First-principles data

Task: estimate the SG4 result for MgGeN2 (I-42d).
Answer: wavenumber of the lowest-lying optical phonon at the Brillouin zone centre (negative if imaginary) 248.8 cm^-1, average high-frequency dielectric constant 5.137, n_∞ (orientational average) 2.267 and extraordinary minus ordinary refractive index 0.092

Q: What does MEAM (force field) give for CaF2-type Al2Pt (strained +3.38% in shear between [001] and [110])?
A: The wavenumber of the lowest-lying optical phonon at the Brillouin zone centre (negative if imaginary) is 315.1 cm^-1.

Q: What does r2SCAN meta-GGA give for Zn6HgSe3Te4 (R3m)?
A: The wavenumber of the lowest-lying optical phonon at the Brillouin zone centre (negative if imaginary) is 16.64 cm^-1.

Q: What does HSE06 hybrid DFT give for Au3Li (P4/mmm)?
A: The wavenumber of the lowest-lying optical phonon at the Brillouin zone centre (negative if imaginary) is 47.87 cm^-1.

Q: What does DFT (PBEsol) give for L21 MgNi2Sb?
A: The wavenumber of the lowest-lying optical phonon at the Brillouin zone centre (negative if imaginary) is 107.0 cm^-1.

Task: estimate the DFT (PBEsol) result for LaLu3O6 (Pmn21).
Answer: wavenumber of the lowest-lying optical phonon at the Brillouin zone centre (negative if imaginary) 49.71 cm^-1, average high-frequency dielectric constant 5.051 and n_∞ (orientational average) 2.247

Q: What does DFT (PBEsol) give for ilmenite-type ZnGeO3 (R-3)?
A: The wavenumber of the lowest-lying optical phonon at the Brillouin zone centre (negative if imaginary) is 126.6 cm^-1, the lattice thermal conductivity at 300 K, averaged over x, y and z is 9.226 W/(m K), the lattice contribution to the thermal conductivity normal to the c axis at 300 K is 10.38 W/(m K), the lattice thermal conductivity κ_L along c at 300 K is 6.924 W/(m K) and the isotopically pure lattice thermal conductivity κ_pure at 300 K, averaged over x, y and z is 9.383 W/(m K).

Q: What does r2SCAN meta-GGA give for tetragonal Cl4I2Rb2Se (#87)?
A: The wavenumber of the lowest-lying optical phonon at the Brillouin zone centre (negative if imaginary) is 18.28 cm^-1, the average high-frequency dielectric constant is 4.051, the n_∞ (orientational average) is 2.013 and the extraordinary minus ordinary refractive index is 0.356.

Q: What does HSE06 hybrid DFT give for Pb6HgSTe6 (R3m)?
A: The wavenumber of the lowest-lying optical phonon at the Brillouin zone centre (negative if imaginary) is -29.71 cm^-1.

Task: estimate the DFT (PBEsol) result for CdSc3O (Pm-3m).
Answer: wavenumber of the lowest-lying optical phonon at the Brillouin zone centre (negative if imaginary) 143.9 cm^-1

Q: What does r2SCAN meta-GGA give for rhombohedral nickel cobalt oxide (NiCoO2) (#166) (+3.6% (0001) biaxial strain)?
A: The wavenumber of the lowest-lying optical phonon at the Brillouin zone centre (negative if imaginary) is 195.0 cm^-1.

Q: What does r2SCAN meta-GGA give for tetragonal intermetallic Ta4NiCo (#97) (+1.5% uniaxial deformation along [001], cell otherwise fixed)?
A: The wavenumber of the lowest-lying optical phonon at the Brillouin zone centre (negative if imaginary) is 63.02 cm^-1.